{"formula": "SrCu9Ge4", "sg": "I4/mcm", "xc": "r2SCAN", "plasma energy in r2SCAN [eV]": 3.40, "resistivity at 300 K of a square wire 8 nm wide in r2SCAN [μΩ cm]": 43.1, "phonon-limited resistivity at 77 K by Ziman's formula in r2SCAN [μΩ cm]": 3.10, "Drude lifetime of the electrons at 300 K in r2SCAN [fs]": 22.2, "rise of the phonon-limited resistivity with temperature at 300 K in r2SCAN [% per K]": 0.358, "ratio of the highest to the lowest resistivity by direction in r2SCAN": 1.13}